formula, space group, case, method, remark, result
amorphous In-Zn mixed oxide with a molar In-to-Zn ratio of 2:1, -, "Zn atom (with a share of the trapped electrons; neighbours O at 1.98, 2.00 and 2.09 Å; nearest metal In at 2.58 Å; 1.82 Å from the defect) at an O vacancy (charge 0; the missing O was bonded to 3 In and 1 Zn; nearest metals In at 1.7 Å, Zn at 1.8 Å, In at 2.2 Å, In at 3.0 Å and In at 3.3 Å)", HSE06 on r2SCAN geometries, such values missed their lab check; a learned potential made the glass; it may ionize in a larger cell, ⁶⁷Zn NMR quadrupolar coupling parameter C_Q -21.7 MHz; EFG asymmetry parameter η 0.08
amorphous InGaZnO4 quenched at 3 K/ps, -, "In atom (bonded to 5 O; 2.62 Å from the defect) at an O vacancy (charge +2; the missing O was bonded to 3 In and 1 Zn; nearest metals In at 2.2 Å, In at 2.3 Å, In at 2.6 Å, Zn at 2.7 Å and Ga at 3.1 Å)", HSE06 on r2SCAN geometries, "such values missed their lab check, which had only other elements; a learned potential made the glass", quadrupole coupling constant C_Q of ¹¹⁵In 165 MHz
"methylated amorphous SiO2 (a model of SiOCH), with 2.8 Si-CH3 and 1.4 OH per nm²", -, "full inhibitor layer of butylamine (bound by BuNH2 + OH* → C4H10N* + H2O), 1.45 nm² cell, 0.7 molecules per nm²", r2SCAN+rVV10, another form might fill its gaps; one patch of a glass that a learned potential made; the slab may have a lower form; this layer may not form, "average nitrogen–silicon distance for the bonds that attach the adsorbate to the surface 1.68 angstrom; mean charge of a molecule's largest adsorbed fragment from Bader analysis -0.77 e; Δμ_z of the cell relative to the uninhibited surface, with z along the outward normal and positive meaning positive end outward 0.14 e Å"
a free-standing (101) film of 5 cation layers cut from tetragonal (P42/nmc) HfO2, -, "indexed on a 3.6 × 3.6 × 5.2 Å cell, in-plane lattice relaxed, with areas as cut, bare", r2SCAN+rVV10, "not checked against measurements; the film left that phase as it relaxed, and what it became depends on the search", "vertical distance from cation layer 1 to cation layer 2, counted from the surface and averaged over the upper and lower faces 3.490 angstrom; vertical distance from cation layer 2 to cation layer 3, counted from the surface and averaged over the upper and lower faces 3.504 angstrom"
uncovered (111) face of Y2O3 in its bixbyite form, -, "C atom (in C2H3O2; bonded to 2 O and C) of reacted acetic acid (split into C2H3O2 (on Y) and H (on O)), coverage 0.52 per nm²", HSE06 ΔSCF on r2SCAN+rVV10 geometries, "its lab check passed, but had no case like this; other products may be lower; less sure, as electrons probably drifted into a level that the hole pulls down", "E_B(C 1s) (adsorbate-free surface E_vac = 0, calibrated to one experimental line) 293.90 eV"
CH3-functionalized silicon (111) with a single Si-CH3 bond at each outermost atom, -, "etch step (*Si)3Si(CH3) + H2O(g) → (*Si)2Si(CH3)(OH) + *SiH (H2O breaking the Si-Si back bond), 1.15 nm² cell", rev-vdW-DF2//r2SCAN+rVV10, not checked against measurements, initial-state adsorption energy E_ad (negative for binding) -0.11 eV; energy of the product state with respect to the non-interacting reactants 0.80 eV
Ru, P63/mmc, "free-standing 0.94 nm diameter [2-1-10] nanowire, 14 atoms per repeat, 300 K, current along the wire", RPBE on rescaled r2SCAN geometries, "not checked against measurements; functionals differ widely on its moments; its moments gain little, and may vanish with more k-points", ballistic conductance at -0.2 eV relative to the Fermi level 14.5 G₀; ballistic conductance at -0.1 eV relative to the Fermi level 14.4 G₀; ballistic conductance at +0.1 eV relative to the Fermi level 14.7 G₀; ballistic conductance at +0.2 eV relative to the Fermi level 14.6 G₀
zinc-blende GaP, F-43m, "O on P's site next to Zn on Ga's site, net spin 1 μB at charge -1 and 0 μB at charge -2", HSE, one charge is never the lowest (negative U); the pair isn't bound at some charges; such energies were too low in their lab check, "vertical excitation energy from the defect level to the CBM, initial charge state -2 1.56 eV; vertical photoluminescence energy for hole capture at charge -2 0.70 eV"